DFT results

cubic strontium dihydride in Fm-3m / GGA-PBEsol (remark: without LO-TO splitting) / ω_max(Γ) 859 cm^-1